Calculated properties

* Rh [Fm-3m], Fe substituting for Rh, 6.25% Fe: r²SCAN cell parameter a 3.798 Å, average bond length at the dopant site (12 nearest neighbors) 2.679 Å, volume change per atom -0.486 %